Within LDA, Al₅P₂AsSb₂ (I4̄m2) (remark: doubtful) is found to have a hole mass (harmonic mean over directions) of 0.265 m_e.
the aluminum vanadium oxide AlVO₄ (Cmcm) was studied in LDA, where its hole mass (harmonic mean over directions) equals 1.872 m_e.
Within GGA-PBEsol, the calcium thallium bromide CaTl₂Br₄ (C2/m) is found to have a hole mass (harmonic mean over directions) of 1.026 m_e, a shear modulus (Hill average) of 7.71 GPa, a Young's modulus (Hill average) of 19.29 GPa, a Poisson's ratio (Hill average) of 0.251, a longitudinal speed of sound in a polycrystal of 2.056 km/s and a transverse speed of sound in a polycrystal of 1.186 km/s.
Within N12, ZnTa2O6 (Imm2) (remark: doubtful) is found to have a hole mass (harmonic mean over directions) of 1.645 m_e.
Within HSE06+D3(BJ), CuSCO₃F₃ (R3̄) is found to have a hole mass (harmonic mean over directions) of 5.193 m_e and a highest zone-centre vibration of the computed cell of 1236 cm⁻¹.
MgCu₂GeTe₂Se₂ (Fmm2) was studied in r²SCAN (remark: doubtful: the gap is so narrow that the bands may be inverted), where its hole mass (harmonic mean over directions) equals 0.199 m_e.
Within GGA-PBEsol, PbCdSSe (R3m) is found to have a hole mass (harmonic mean over directions) of 0.435 m_e, a shear modulus (Hill average) of 25.71 GPa, a Young's modulus (Hill average) of 68.34 GPa, an elastic constant C11 of 99.05 GPa and an elastic constant C12 of 50.06 GPa.
CuAgGeS₂Te (Cm) was studied in N12, where its hole mass (harmonic mean over directions) equals 0.240 m_e.
Within r²SCAN+D3(BJ), AuBO₂ (C2/c) is found to have a hole mass (harmonic mean over directions) of 1.736 m_e.
Within GGA-PBEsol, Rb₄Pd₂As₃P (Pm) (remark: doubtful) is found to have a hole mass (harmonic mean over directions) of 0.602 m_e.
In₂AlGaS₂Se₂ (Pm) was studied in rev-vdW-DF2, where its hole mass (harmonic mean over directions) equals 0.259 m_e.
AgAlSnTe4 (I-4) was studied in LDA, where its hole mass (harmonic mean over directions) equals 0.186 m_e, its shear modulus (Hill average) equals 17.17 GPa, its Young's modulus (Hill average) equals 43.98 GPa, its elastic constant C11 equals 46.78 GPa and its elastic constant C12 equals 22.39 GPa.
the yttrium aluminum arsenide YAlAs₂ (P3m1) was studied in LDA, where its hole mass (harmonic mean over directions) equals 1.235 m_e.
CsSrInCl6 (P312) was studied in optB88-vdW (remark: doubtful), where its hole mass (harmonic mean over directions) equals 7.819 m_e.
K₂TlAsCl₆ (R3) was studied in optB88-vdW, where its hole mass (harmonic mean over directions) equals 0.429 m_e.
Pb2SnSSe2 (P-3m1) was studied in r²SCAN (remark: doubtful: the gap is so narrow that the bands may be inverted), where its hole mass (harmonic mean over directions) equals 0.099 m_e.
Within rVV10, the Li-Sc-Ni-Sn compound LiScNiSn (F4̄3m) is found to have a hole mass (harmonic mean over directions) of 0.375 m_e, a shear modulus (Hill average) of 61.24 GPa, a Young's modulus (Hill average) of 149.6 GPa, an elastic constant C11 of 147.3 GPa and an elastic constant C12 of 60.74 GPa.
Within GGA-PBEsol, InAl₃P₂Sb₂ (Cmm2) is found to have a hole mass (harmonic mean over directions) of 0.325 m_e, a shear modulus (Hill average) of 32.18 GPa, a Young's modulus (Hill average) of 82.57 GPa, a Poisson's ratio (Hill average) of 0.283 and a Vickers hardness (empirical estimate) of 4.859 GPa.
Within r²SCAN, Sn₃Te₂I₂ (C2/m) is found to have a hole mass (harmonic mean over directions) of 0.150 m_e.
Within r²SCAN, SnPbScI7 (Cm) is found to have a hole mass (harmonic mean over directions) of 1.211 m_e.
the sodium silver oxide NaAgO (Cmme) was studied in r²SCAN, where its hole mass (harmonic mean over directions) equals 0.699 m_e.
In₄GaAs₄P (Imm2) was studied in HSE06, where its hole mass (harmonic mean over directions) equals 0.096 m_e and its energy of mixing from Ga5As4P and In5As4P in the Imm2 structure equals 15.81 meV/atom.
Within r²SCAN, VRuP (F-43m) is found to have a hole mass (harmonic mean over directions) of 0.710 m_e.
Within HLE17, CaMnSiCO₆ (R3) is found to have a hole mass (harmonic mean over directions) of 2.795 m_e and a largest spin moment on one atom of 4.679 μB.